| compound | method | remark | thermochemical threshold at 0 K [eV] |
|---|---|---|---|
| H⁺ fragment ion production via e⁻ + NbH₅ → NbH₄ + H⁺ + 2e⁻ in the gas phase | r²SCAN-D4//ωB97X-D3(BJ) | not checked against measurements | 16.00 |
| gas-phase CoF⁺ production via e⁻ + CoF(OH) → CoF⁺ + OH + 2e⁻ | CCSD(T)//ωB97X-D3(BJ) | not checked against measurements | 13.00 |
| the gas-phase dissociative ionization e⁻ + SnCl2(PMe3) → SnCl2⁺ + PMe3 + 2 e⁻ | r²SCAN-D4//ωB97X-D3(BJ) | not checked against measurements | 10.99 |
| gas-phase ion-pair formation e⁻ + SnMeI → SnI⁺ + CH3⁻ + e⁻ | B2GP-PLYP-D3(BJ)//ωB97X-D3(BJ) | not checked against measurements | 9.24 |